Computed values

When Sr2MnMoO6 (space group P1) is calculated with r²SCAN+U, the ΔE to next VB (same spin) is 0.43 eV.
When Cs2TcCl4F2 (space group C2/m) is calculated with r²SCAN+rVV10, the ΔE to next VB (same spin) is 0.01 eV.
When UCl3·7H2O (space group P-1, no. 2) is calculated with r²SCAN+rVV10, the ΔE to next VB (same spin) is 0.00 eV.
When MnSnF4 (space group P-1, no. 2) is calculated with r²SCAN+U, the ΔE to next VB (same spin) is 0.00 eV.
When BaPdRhO6 (space group P312) is calculated with r2SCAN, the ΔE to next VB (same spin) is 0.09 eV.
When sternbergite (AgFe2S3) is calculated with r2SCAN, the ΔE to next VB (same spin) is 0.00 eV.
When Cs2NaGdSb2 (space group Ibam) is calculated with r²SCAN+rVV10, the ΔE to next VB (same spin) is 0.14 eV.
We ran r2SCAN on Rb2LiPuF6 (space group Fm-3m, no. 225) and found that its ΔE to next VB (same spin) is 0.18 eV.